Simulation summary

## CoIrMo₂Ru₂Si₆ in Fmm2, #42
DFT-PBEsol results
bulk elastic modulus: 206 GPa